First-principles data

a zero-bias junction of w-AlN(0001) with Ti-terminated TiN(111) on both sides (8 cation planes thick, rock-salt TiN strained to fit the film, abrupt single-domain model, with 2/3 N added for each outermost cation at its top interface, polarized away from the top interface, at the interface that the polarization points away from) was studied in r²SCAN+rVV10 (remark: not checked against measurements; an electrode reconstructed), where its film–electrode spacing, measured from the outermost cations to the first electrode plane equals 3.66 Å, its interface-plane rumpling on the electrode side equals 2.68 Å, its total Bader charge in the interface-side half of the electrode slab equals 15.39 e/nm², its average net charge on the film's outermost nitrogen atoms from Bader analysis equals -1.88 e and its Δz_max of the film's N beyond its outermost cations equals 3.35 Å.
Within DFT-PBEsol, the point defect F_i in cobalt disilicide in #225 (displacing one Co atom from its lattice site) (remark: not checked against measurements) is found to have a formation energy above that of the most favorable F site, at the Co-rich extreme where the formation energy of a native defect falls to zero of 0.00 eV, a formation energy above that of the most favorable F site, at the Si-rich extreme where the formation energy of a native defect falls to zero of 0.68 eV and a formation energy above that of the most favorable F site, for chemical potentials at the middle of their allowed range of 0.25 eV.
Within HSE06 ΔSCF on r²SCAN geometries, the point defect Pt_i in 4H-carborundum (4H polytype, charge 0, atom: Si with 3 C at 1.79 to 2.05 Å and 1 Pt at 2.13 Å, 2.1 Å from the defect) (remark: such values missed their lab check; the frozen core may make Si's shifts 10 to 20% too large) is found to have a Si 2p core-level shift relative to the same site in the perfect crystal of -0.19 eV and a Si 2p BE shift referenced to the mean over Si sites in the pristine host of -0.21 eV.
Within DFT-HSE06, Fe_Ga–Cl_O in beta-gallium sesquioxide (charge +1, spin 5/2, on the O site with 3 Ga at a mean 1.91 Å and the Ga site with 6 O at a mean 2.00 Å, about C1 symmetry, nucleus: O with 2 Ga at 1.84 to 1.95 Å and 1 Fe at 1.95 Å, 1.95 Å from the atom with the most spin) is found to have a p contribution to the site's PAW-sphere spin magnetisation of 0.118 electrons.
bond scission in SiH2Cl2* yielding SiH2Cl* + Cl* on Si-terminated TaSi2(10-12) after adsorption of an additional 11.8 Si atoms nm⁻² (in-plane cell area 1.53 nm²) was studied in harmonic transition-state theory on RPBE//rev-vdW-DF2, where its lg(k_rev/s⁻¹) at 300 °C, site-normalised, unit coverages equals -5.2 and its log10 of the reactive sticking coefficient at 300 °C equals -13.9.
An O atom (of a hydroxyl; neighbours Ga at 1.89 Å (which has 4 O), In at 2.22 Å (6 O); H at 0.970 Å; 0.97 Å from the defect) at an O vacancy holding two H (charge +2; as one H on metal and a hydroxyl; the missing O was bonded to 1 In, 1 Ga and 1 Zn; nearest metals Zn at 1.9 Å, Ga at 1.9 Å, In at 2.3 Å, Ga at 3.3 Å and In at 3.7 Å) in amorphous In-Ga-Zn-O (In:Ga:Zn = 3:2:1) was studied in LAK ΔSCF on r²SCAN geometries (remark: a learned potential made the glass; without the cell's charged background, about 0.2 eV higher per unit of positive charge), where its XPS chemical shift ΔEb of the O 1s level relative to its mean in the defect-free film equals 2.09 eV.
Within ωB97M-V//ωB97X-D3(BJ), the gas-phase dissociative ionization e⁻ + LaCp2(SH) → LaCp(SH) + Cp⁺ + 2 e⁻ (remark: not checked against measurements) is found to have a thermochemical threshold at 0 K of 12.89 eV.
Within HSE06 on r²SCAN geometries, an O atom (bonded to 1 Ga and 3 Zn; 3.64 Å from the defect) at interstitial H (charge -1; as a hydroxyl; nearest metals Zn at 2.3 Å, In at 2.6 Å, Ga at 2.8 Å, In at 2.9 Å and Zn at 3.0 Å) in amorphous In-Ga-Zn-O (In:Ga:Zn = 5:1:3) (remark: such values missed their lab check; a learned potential made the glass; it may ionize in a larger cell; metals trap two of the electrons, and in HSE06 such forms are almost never as stable as charge +1) is found to have a NQCC C_Q for ¹⁷O of -2.43 MHz.